According to r2SCAN with HSE06's shift, amorphous Si58Al37Y5 oxide (remark: a learned potential made the glass) has a calculated E_Tauc of 6.63 eV and a real part of the refractive index at 633 nm of 1.529. At the r2SCAN with HSE06's shift level, amorphous Al0.61Si0.26Ta0.13O1.76 (remark: a learned potential made the glass) shows a calculated E_Tauc of 5.26 eV and a real part of the refractive index at 633 nm of 1.688. At the r2SCAN with HSE06's shift level, amorphous Sn11In7S76Te6 (remark: a learned potential made the glass; this method failed a lab check: Tauc gap, between like materials) shows a calculated E_Tauc of 1.18 eV. According to r2SCAN with HSE06's shift, amorphous hafnium lanthanum aluminum oxynitride (Hf0.5La0.39Al0.11O1.43N0.214) (remark: a learned potential made the glass) has a calculated E_Tauc of 4.07 eV and a real part of the refractive index at 633 nm of 2.125. According to r2SCAN with HSE06's shift, amorphous Si0.54Al0.33Ca0.13O1.7 (remark: a learned potential made the glass) has a calculated E_Tauc of 6.59 eV and a real part of the refractive index at 633 nm of 1.537. According to r2SCAN with HSE06's shift, amorphous Sb27As20Te53 (remark: a learned potential made the glass; this method failed a lab check: Tauc gap, between like materials) has a calculated E_Tauc of 0.658 eV. At the r2SCAN with HSE06's shift level, amorphous AlYOx (Al:Y = 60:40) (remark: a learned potential made the glass) shows a calculated E_Tauc of 5.63 eV and a real part of the refractive index at 633 nm of 1.808. According to r2SCAN with HSE06's shift, amorphous hafnium aluminum lanthanum oxynitride (Hf0.76Al0.18La0.06O1.276N0.403) (remark: a learned potential made the glass) has a calculated E_Tauc of 3.98 eV and a real part of the refractive index at 633 nm of 2.194. According to r2SCAN with HSE06's shift, amorphous Si25Se61S14 (remark: a learned potential made the glass; this method failed a lab check: Tauc gap, between like materials) has a calculated E_Tauc of 2.17 eV. At the r2SCAN with HSE06's shift level, amorphous Si88Al12 oxynitride with 37% N (remark: a learned potential made the glass) shows a calculated E_Tauc of 5.05 eV and a real part of the refractive index at 633 nm of 1.717. At the r2SCAN with HSE06's shift level, amorphous silicon aluminum oxynitride (Si0.68Al0.32O1.205N0.423) (remark: a learned potential made the glass) shows a calculated E_Tauc of 5.85 eV and a real part of the refractive index at 633 nm of 1.701. According to r2SCAN with HSE06's shift, amorphous silicon calcium oxynitride (Si0.63Ca0.37O0.684N0.631) (remark: a learned potential made the glass) has a calculated E_Tauc of 5.08 eV and a real part of the refractive index at 633 nm of 1.836. According to r2SCAN with HSE06's shift, amorphous Se0.55Ge0.3Ga0.15 (remark: a learned potential made the glass; this method failed a lab check: Tauc gap, between like materials) has a calculated E_Tauc of 1.20 eV. At the r2SCAN with HSE06's shift level, amorphous Ti39Y35Zr26 oxide (remark: a learned potential made the glass) shows a calculated E_Tauc of 4.42 eV and a real part of the refractive index at 633 nm of 2.182. At the r2SCAN with HSE06's shift level, amorphous silicon boron oxynitride (Si0.7B0.3O1.368N0.321) (remark: a learned potential made the glass) shows a calculated E_Tauc of 5.54 eV and a real part of the refractive index at 633 nm of 1.524. According to r2SCAN with HSE06's shift, amorphous Si50Zr50 oxide (remark: a learned potential made the glass) has a calculated E_Tauc of 5.53 eV and a real part of the refractive index at 633 nm of 1.800. According to r2SCAN with HSE06's shift, amorphous yttrium strontium oxynitride (Y0.92Sr0.08O0.612N0.565) (remark: a learned potential made the glass) has a calculated E_Tauc of 2.85 eV and a real part of the refractive index at 633 nm of 2.348. At the r2SCAN with HSE06's shift level, amorphous As0.37S0.32Ge0.31 (remark: a learned potential made the glass; this method failed a lab check: Tauc gap, between like materials) shows a calculated E_Tauc of 1.02 eV. According to r2SCAN with HSE06's shift, amorphous Te0.72Ge0.17Sb0.11 (remark: a learned potential made the glass; this method failed a lab check: Tauc gap, between like materials) has a calculated E_Tauc of 0.759 eV. According to r2SCAN with HSE06's shift, amorphous Sb35Ge15Se50 (remark: a learned potential made the glass; this method failed a lab check: Tauc gap, between like materials) has a calculated E_Tauc of 0.884 eV. At the r2SCAN with HSE06's shift level, amorphous Al0.89Zr0.11Ox (remark: a learned potential made the glass) shows a calculated E_Tauc of 5.75 eV and a real part of the refractive index at 633 nm of 1.749. According to r2SCAN with HSE06's shift, amorphous Sb0.5Se0.24Te0.2As0.06 (remark: a learned potential made the glass; this method failed a lab check: Tauc gap, between like materials) has a calculated E_Tauc of 0.632 eV. At the r2SCAN with HSE06's shift level, amorphous Zr50La38Si12 oxide (remark: a learned potential made the glass) shows a calculated E_Tauc of 5.37 eV and a real part of the refractive index at 633 nm of 2.059. According to r2SCAN with HSE06's shift, amorphous Se0.6Ge0.23In0.17 (remark: a learned potential made the glass; this method failed a lab check: Tauc gap, between like materials) has a calculated E_Tauc of 1.30 eV. According to r2SCAN with HSE06's shift, amorphous ZrTeOx (Zr:Te = 10:90) (remark: a learned potential made the glass) has a calculated E_Tauc of 3.64 eV and a real part of the refractive index at 633 nm of 2.189. At the r2SCAN with HSE06's shift level, amorphous Hf54Ta46 oxide (remark: a learned potential made the glass) shows a calculated E_Tauc of 4.80 eV and a real part of the refractive index at 633 nm of 2.135. At the r2SCAN with HSE06's shift level, amorphous Sn0.62Al0.25Ga0.08Zr0.05O1.84 (remark: a learned potential made the glass) shows a calculated E_Tauc of 2.80 eV and a real part of the refractive index at 633 nm of 1.991. According to r2SCAN with HSE06's shift, amorphous Ta0.54Ge0.46O2.27 (remark: a learned potential made the glass) has a calculated E_Tauc of 5.03 eV and a real part of the refractive index at 633 nm of 1.900. At the r2SCAN with HSE06's shift level, amorphous Al72Zr22Hf6 oxynitride with 37% N (remark: a learned potential made the glass) shows a calculated E_Tauc of 3.81 eV and a real part of the refractive index at 633 nm of 2.043. According to r2SCAN with HSE06's shift, amorphous Se0.57Sb0.2Te0.15Ge0.08 (remark: a learned potential made the glass; this method failed a lab check: Tauc gap, between like materials) has a calculated E_Tauc of 1.19 eV. At the r2SCAN with HSE06's shift level, amorphous Si66Ca34 oxynitride with 7% N (remark: a learned potential made the glass) shows a calculated E_Tauc of 6.18 eV and a real part of the refractive index at 633 nm of 1.608. At the r2SCAN with HSE06's shift level, amorphous Hf0.58Sc0.23Al0.19O1.79 (remark: a learned potential made the glass) shows a calculated E_Tauc of 5.52 eV and a real part of the refractive index at 633 nm of 2.024.